Formula	Case	Theory	Remark	Shortest Ru-Al bond distance [Å]	Largest bond length d(Ru–Al) [Å]	Minimum bond distance r_min(Ru–Ru) [Å]	Longest Ru-Ru bond distance [Å]	Smallest r(Ru–C) to the adsorbed species [Å]	Longest Ru–C bond length to the adsorbate [Å]
bare, unpassivated (110) RuAl	surface Ru atom (bonded to 6 Al and 4 Ru, and to 2 C and Co of the adsorbate; 0.2 Å above the adsorbate-free surface's top heavy atom) beside intact adsorbed Co(CO)3(NO), coverage 1.00 × 10¹⁴ cm⁻²	r2SCAN+rVV10	at best metastable, as a reacted form is lower	2.57	2.76	2.90	3.12	2.07	2.11